First-principles data

| crystal | space group | system | functional | remark | result |
|---|---|---|---|---|---|
| initially bare α-Al2O3(1-102), after replacing 0.8 O per nm² by 2 Br each | - | reaction O(surface) + Br2(g) → 2 Br(surface) + 1/2 O2(g), 1.22 nm² cell | r2SCAN+rVV10 | not checked against measurements | average reaction energy from zero to this coverage 0.30 eV |
| SiC | P63mc, no. 186 | wurtzite structure, in shear on (0001) along [2-1-10], other stresses relaxed | DFT (r2SCAN) | - | strain perpendicular to the slip plane at a shear strain of 1.4% 0.0 %; strain perpendicular to the slip plane at a shear strain of 3.5% 0.0 %; strain perpendicular to the slip plane at a shear strain of 7% 0.1 %; strain perpendicular to the slip plane at a shear strain of 10.5% 0.2 %; strain perpendicular to the slip plane at a shear strain of 14% 0.2 %; strain perpendicular to the slip plane at a shear strain of 17.5% 0.3 % |
| gaseous AsEt | - | name: ethylarsenic | binary-encounter-Bethe (BEB) theory on G0W0 levels//ωB97X-D3(BJ) | not checked against measurements | position of the maximum in the electron ionisation cross-section 62 eV |
| TiSi2 | Fddd, no. 70 | isolated 0.87 nm thick (111) slab, with a the shortest axis and c the longest, 14 atomic layers, both faces Si-terminated and cut 0.28 Å above the next Si layer, with 4.4 F atoms/nm² adsorbed in an ordered layer on the top face, 300 K, current along [10-1] | RPBE on rescaled r2SCAN geometries | not checked against measurements | ballistic-limit G/W 3.95 G₀/nm; specific ballistic conductance Gb/A 0.349 ×10¹⁵ S/m²; ratio of ballistic conductance per cross-sectional area to that of the bulk 0.606; relative conductivity σ/σ_bulk (constant-τ approximation, same τ for both) 0.371 |
| F-doped amorphous Ga-Zn-O (one F_O, Ga:Zn = 1:1) | - | at an O site originally bonded to Ga at 1.85 Å, Ga at 1.89 Å, Zn at 1.97 Å | hybrid DFT (HSE06) | a learned potential made the glass; not checked against measurements; one site in one model; a lower form exists | Fermi level, counted upwards from the conduction band minimum, at which the ion takes two electrons and parts into a neutral O vacancy and a distant ion (charge +1) 0.18 eV |
| ZrS2 | P-3m1, no. 164 | cleavage fracture on (10-10) planes, 1T polytype, cut between atomic planes 1.06 Å apart, with S outermost on both sides | optB88-vdW on rescaled r2SCAN+rVV10 geometries | not checked against measurements | ideal work of separation to form two surfaces relaxed with (1×1) periodicity 1.538 J/m^2; rigid decohesion energy (sum over both surfaces, no relaxation) 2.03 J/m^2; maximum cohesive stress σ_max for rigid separation, estimated at the r2SCAN+rVV10 peak position 13.6 GPa |
| SiO2 on Si(001) (model 3) | - | Si atom (bonded to 3 O at 1.61 to 1.65 Å and 1 Si at 2.53 Å; 1.3 Å from the defect's centre; 5.6 Å into the amorphous SiO2 from the other interface) at an O vacancy (charge 0; 5.6 Å into the amorphous SiO2 from the interface) in a stack | hybrid DFT (HSE06) | one small model of the interface | net charge on Si from ground-state IAO population analysis 1.40 e |
| 2H-AlN | - | complex of a Si dopant on an Al site and a Li dopant on an Al site (SiAl–LiAl), charge -1, atom: Li with 4 N at 2.00 to 2.10 Å, part of the defect | PBEsol ΔSCF on r2SCAN geometries | such values missed their lab check, which had only other elements | Li 1s XPS chemical shift vs. Li on the Al site (q = -2) 0.61 eV |
| SiO2 on strained Si0.75Ge0.25(001) lattice-matched in plane to Si | - | Si atom (bonded to 4 Si at 2.34 to 2.63 Å; 2.1 Å from the defect's centre; 3.5 Å into the Si0.75Ge0.25 from the interface) at a Ge vacancy (charge 0; 2.1 Å into the Si0.75Ge0.25 from the interface) in a stack | hybrid DFT (HSE06) | one small model of the interface; the alloy is an ordered stand-in | net charge on Si from ground-state IAO population analysis -0.12 e |
| m-ZrO2 | - | complex of an O vacancy and an Al dopant on a Zr site (VO–AlZr), charge +2, spin 1/2, on the O site with 3 Zr at a mean 2.09 Å, about C1 symmetry, nucleus: Zr with 7 O at 2.04 to 2.30 Å, 4.35 Å from the atom with the most spin | hybrid DFT (HSE06) | the isotropic part is numerically unsure by about 3 MHz; the isotropic part lacks core polarization | isotropic hyperfine parameter a for zirconium-91 -5.49 MHz |
| reaction AlCl3* → AlCl2* + Cl* on Al-terminated γ-TiAl(110) precovered with 8.8 Cl per nm² | - | 1.37 nm² cell | r2SCAN+rVV10//rev-vdW-DF2 | the same calculation in rev-vdW-DF2 missed its lab check on clean surfaces' barriers; the layer has a lower arrangement that the search missed; the surface itself rearranges; the layer rearranges into a higher form than its reference, and a lower one may exist; the search may have missed a lower arrangement of the layer; may include a further rebuilding of the surface; the layer is metastable; only an estimate, as no saddle converged; the slab's lower magnetic state isn't used | apparent activation barrier, referenced to the gas-phase reactant 0.14 eV; transition-state destabilization relative to the clean surface, both energies referenced to the gas (positive = less stable) 1.99 eV |
| sinoite (Si2N2O) | - | complex of a N antisite on the O site and a B dopant on a Si site (NO–BSi), charge -1, spin 1/2, about C1 symmetry, nucleus: Si with 4 N at 1.69 to 1.75 Å, 1.69 Å from the atom with the most spin | PBEsol on HSE06 geometries | the isotropic part lacks core polarization | isotropic ²⁹Si hyperfine parameter A_iso 30.2 MHz; ²⁹Si anisotropic HFCC A_aniso (A∥ = A_iso + 2A_aniso) -1.86 MHz |
| CuAl2 | I4/mcm, no. 140 | isolated 0.8 nm thick (100) slab, 8 atomic layers, both faces Al-terminated and cut 1.09 Å above the next Al layer, with 3.5 N atoms/nm² adsorbed in an ordered layer on the top face | DFT (r2SCAN) | not checked against measurements; partly reconstructed from the ideal cut | [E(slab + n N) − E(slab) − (n/2) E(N2)]/n without ZPE -1.27 eV |
| Co | Fm-3m, no. 225 | substitutional Re (ReCo) | DFT (PBEsol) | - | solute local moment -0.3 μB; defect-induced change in total magnetic moment -6.3 μB |
| clean InAs(001)-β2(2×4) | - | reaction SiH4(g) → SiH3* + H* (dissociative adsorption; SiH3 goes to the As atom and H to the In atom) at a threefold atom at the trench's edge and the dimer atom that it bears (bare In and bare As), 2.96 nm² cell | r2SCAN+rVV10 | this method missed its lab check on barriers | barrier height referenced to the adsorbed state 1.22 eV; relative energy of the transition state (zero = separated reactants) 0.86 eV; reverse activation energy 1.30 eV; overall energy barrier (largest rise from any state to a later one) 1.22 eV |
| a 6-atom Nb cluster on Rh(111) | - | lowest form found, unreacted with the surface | RPBE | the same calculation in r2SCAN+rVV10 missed its lab check | binding energy per atom relative to isolated adatoms (positive = bound) -0.25 eV; adatom detachment energy (one atom, final state an isolated adatom) -0.18 eV; per-atom energy with the bulk metal as zero 0.26 eV; Eb/n relative to isolated gas-phase atoms (positive = bound) 6.12 eV; fragmentation energy into adsorbed clusters of 4 and 2 atoms 0.03 eV; fragmentation energy into adsorbed clusters of 3 and 3 atoms -0.11 eV |
| Ru at the Σ13 (431)[-111] symmetric tilt grain boundary in fcc Cu | - | substituting for Cu, 1.02 solute atoms per nm² | r2SCAN + Landauer transport | this method missed its lab check on pure metals' clean boundaries; what a magnetic solute adds depends strongly on the functional; the functionals differ on the solute's moment; may not be converged | segregation-induced change in GB specific resistance 0.156 fΩ m²; resistance-area product 0.298 fΩ m²; mean electron reflectance 25.6 %; specific Landauer conductance (per unit area) 0.8607 ×10¹⁵ S/m² |
| ZrN | Fm-3m, no. 225 | isolated 1.13 nm thick (110) slab, 7 atomic layers, 300 K, current along [1-10] | DFT (r2SCAN) | not checked against measurements; magnetic here, unlike the bulk, perhaps spuriously | ballistic conductance per unit width for a Fermi level shift of -0.2 eV 10.5 G₀/nm; ballistic conductance per unit width for a Fermi level shift of -0.1 eV 10.4 G₀/nm; ballistic conductance per unit width for a Fermi level shift of +0.1 eV 10.8 G₀/nm; ballistic conductance per unit width for a Fermi level shift of +0.2 eV 11.3 G₀/nm |
| the reaction AlH3(N(CH3)3)* → AlH3* + N(CH3)3* on Al/Co-terminated CoAl(110) precovered with 3.3 PF3 per nm² | - | 0.91 nm² cell | harmonic transition-state theory on rev-vdW-DF2 | this method missed its lab check on clean surfaces' barriers; no saddle, and the path may rise further; may be too fast, as any rise to the separated fragments isn't counted | log10(kf/s⁻¹) at 200 °C 4.2; log10(kf/s⁻¹) at 300 °C 6.1; log10(kf/s⁻¹) at 400 °C 7.4; common logarithm of the reaction probability per surface collision from the gas phase at 300 °C, layer blocking not included 0.0 |
| tantalum-doped anatase TiO2 (I41/amd), 3.12% Ti-site substitution, 9.1×10²⁰ cm⁻³ | - | periodic array of neutral dopants, at the undoped r2SCAN lattice, no spin-orbit coupling | DFT (r2SCAN) | not checked against measurements | height of the Fermi level above the conduction band bottom in the undoped crystal with the same free-electron density and a uniform neutralising background 0.317 eV |
| α-cristobalite SiO2(101) with 4.9 single silanols per nm² | - | band of the Si-O stretch of O bonded to Hf and Si (mixed with the Hf-O stretch of O bonded to Hf and Si; one mode per cell) at the reacting site before the step Hf-O-H* + InMe3 → Hf-O-InMe2* + CH4 (earlier: HfCl4 binds at O-H and loses Cl as HCl, then H2O replaces the grafted group's Cl with OH, releasing HCl (three times)), 1.6 nm² cell | rev-vdW-DF2 | - | average length of the bonds undergoing the stretching vibration 1.621 Å |
| wurtzite GaN | - | complex of a Zn dopant on a Ga site and a Zn dopant on a Ga site (ZnGa–ZnGa), in its lowest form at each charge | hybrid DFT (HSE06) | it may have changed its form; not checked against measurements | change in defect formation energy at +2% biaxial strain in the (001) plane for charge state 0 -119 meV |
| monoclinic HfO2 | P21/c | Ta on Hf's site next to Zr on Hf's site, charge +1 | DFT (r2SCAN) | such values missed their lab check, which had only other elements | Hf 4f binding energy shift relative to defect-free bulk in the initial-state approximation (single atom 3.0 Å from the defect centre) 0.29 eV |
| pseudomorphic Al0.25Ga0.75N layer on a GaN(0001) substrate | - | interstitial H (charge +1; 5.3 Å into the Al0.25Ga0.75N from the interface at the Ga face (0001) of GaN; nearest its centre are H at 0.0 Å, N at 1.0 Å and Al at 2.0 Å) in a stack | PBEsol on HSE06 geometries | atoms' shifts narrowly missed their lab check; one small model of the interface; the alloy is an ordered stand-in | initial-state shift in the 1s binding energy of one nitrogen atom caused by the defect centered 1.0 Å away 0.85 eV; initial-state shift in the 2p binding energy of one aluminum atom caused by the defect centered 2.0 Å away 0.94 eV; defect-induced ΔEB(Ga 2p) (initial state, averaged over 3 atoms 2.4 Å from the defect center) 0.30 eV; defect-induced ΔEB(N 1s) (initial state, averaged over 3 atoms 2.6 Å from the defect center) 0.40 eV; defect-induced ΔEB(N 1s) (initial state, averaged over 6 atoms 3.3 Å from the defect center) 0.29 eV; defect-induced ΔEB(Ga 2p) (initial state, averaged over 2 atoms 3.4 Å from the defect center) 0.28 eV |
| additional yttrium atom in the amorphous TiN matrix | - | relaxed from the largest voids, mean over sites | DFT (r2SCAN) | this method missed its lab check; a learned potential made the glass; single hops understate the barrier to diffusion | single-hop diffusion barrier, easiest hop 2.15 eV |
| clean (100) surface of TiN | - | C atom (bonded to 2 H, N and C) of intact adsorbed HNEtMe, coverage 0.86 per nm² | RPBE ΔSCF on r2SCAN+rVV10 geometries | not checked against measurements; the hole is probably overscreened in this small cell | core-level C 1s binding-energy shift (relative to C bonded to 2 H, N and C in gaseous HNEtMe, after adding the adsorbate-free surface's work function) -1.46 eV |
| a bilayer of GaSe-type Ga2SeTe (Se-Ga-Ga-Te from the bottom) in AbbA AccA stacking | - | sites lettered from the bottom, anions in capitals | rev-vdW-DF2 | not checked against measurements | electrostatic potential jump from the vacuum below to the vacuum above 719.0 mV |
| product complex for the gas-phase ligand-exchange reaction ReF6 + Zn(C2H5)2 → Re(C2H5)F5 + Zn(C2H5)F | - | doublet | ωB97X-D3(BJ) | - | separation of the zinc and fluorine atoms between which the reaction forms a bond 2.05 Å; Mayer bond index of the Zn-F bond that the reaction creates 0.29 |
| the reaction MoO2Br2* → MoO2Br* + Br* on Mo(110) precovered with 10.7 NH per nm² | - | 1.12 nm² cell | rev-vdW-DF2 | this method missed its lab check on clean surfaces' barriers; the layer rearranges into a higher form than its reference, and a lower one may exist | ETS − EIS, with the adsorbed reactant as initial state 0.75 eV; apparent activation barrier, referenced to the gas-phase reactant -2.26 eV; transition-state destabilization relative to the clean surface, both energies referenced to the gas (positive = less stable) 2.92 eV |
| B3 AlSb | - | Ti dopant on an Al site (TiAl), charge -1, 2 unpaired electrons, no free-carrier scattering, 1e20 defects/cm³ | r2SCAN + T-matrix and Boltzmann transport | this method missed its lab check on dopants that give free carriers; the defect's scattering is probably a little low; leaves out scattering by the defect's spin or reorientation | average inverse phonon lifetime due to defects at 0.5 THz 0.085 ns⁻¹; average inverse phonon lifetime due to defects at 1 THz 2.0 ns⁻¹; average inverse phonon lifetime due to defects at 1.5 THz 37 ns⁻¹; average inverse phonon lifetime due to defects at 2 THz 71 ns⁻¹; average inverse phonon lifetime due to defects at 3 THz 37 ns⁻¹ |
| the aqueous cleavage of the Si-O bond of Si(OSi(OH)3)2F-OSi(OH)3 (a cluster model of SiO2) by OH⁻ | - | 3 further explicit waters, etchant at 1 mol/L, associative path | ωB97M-V/SMD//B3LYP-D4 | this method missed its lab check | first-intermediate (adduct) electronic energy relative to the free reactants -87.9 kJ/mol; electronic energy of the second transition state (hydrogen transfer) with respect to the isolated reactants -83.5 kJ/mol; E_elec rel. to isolated reactants (2nd intermediate, adduct) -129.0 kJ/mol; E_elec(TS3, Si–O cleavage) − ΣE_elec(isolated reactants) -104.2 kJ/mol |
| In adatom on a freestanding GaSe monolayer | - | - | r2SCAN+rVV10 | - | stable defect charge q (EF = midgap) 1 e |